formula; space group; functional; computed lowest direct band-gap energy E_dir [eV]
Ga2SnGeO7; Cm; HSE06; 3.859